Computed values

| Compound | Symmetry | Theory | Mean atomic volume [Å^3/atom] |
|---|---|---|---|
| Ag₅CuSn₂ | Pm | PET-OMat-S (machine-learned potential) | 19 |